At the MACE-MPA-0 (machine-learned potential) level, TaRuN (#129) (remark: doubtful: it relaxed to a cell whose proportions differ from the given one's by over 8%) shows a C44 of 45.03 GPa, a ν_VRH of 0.360, a longitudinal acoustic velocity (polycrystalline average) of 5.214 km s⁻¹, an aggregate shear-wave velocity VS of 2.436 km s⁻¹ and a θD from elastic constants of 353.4 K. According to PET-OMAD-S (machine-learned potential), MgPb4S3Se2 (#139) has a C44 of 14.36 GPa, a ν_VRH of 0.261, a longitudinal acoustic velocity (polycrystalline average) of 3.377 km s⁻¹, an aggregate shear-wave velocity VS of 1.921 km s⁻¹ and a θD from elastic constants of 215.8 K. At the SevenNet-0 (machine-learned potential) level, MnCr2SnO6 (#146) shows a C44 of 61.64 GPa, a ν_VRH of 0.345, a longitudinal acoustic velocity (polycrystalline average) of 6.687 km s⁻¹, an aggregate shear-wave velocity VS of 3.249 km s⁻¹ and a θD from elastic constants of 484.1 K. At the HSE06 hybrid DFT level, SrPdTl (#189) shows a C44 of 30.58 GPa, a ν_VRH of 0.312, a longitudinal acoustic velocity (polycrystalline average) of 3.021 km s⁻¹, an aggregate shear-wave velocity VS of 1.579 km s⁻¹ and a θD from elastic constants of 178.0 K. At the SevenNet-l3i5 (machine-learned potential) level, Pt5Ag (#189) shows a C44 of 46.74 GPa, a ν_VRH of 0.349, a longitudinal acoustic velocity (polycrystalline average) of 3.384 km s⁻¹, an aggregate shear-wave velocity VS of 1.629 km s⁻¹ and a θD from elastic constants of 214.4 K. At the rev-vdW-DF2 level, hexagonal mercury oxide shows a C44 of 12.94 GPa and a ν_VRH of 0.328. According to SevenNet-l3i5 (machine-learned potential), Cd2AlO4 (#139) has a C44 of 50.38 GPa, a ν_VRH of 0.355, a longitudinal acoustic velocity (polycrystalline average) of 5.847 km s⁻¹, an aggregate shear-wave velocity VS of 2.769 km s⁻¹ and a θD from elastic constants of 409.1 K. According to DFT (PBEsol), Sc2RuIr (#225) has a C44 of 72.58 GPa, a ν_VRH of 0.300, a longitudinal acoustic velocity (polycrystalline average) of 5.297 km s⁻¹, an aggregate shear-wave velocity VS of 2.829 km s⁻¹ and a θD from elastic constants of 373.2 K.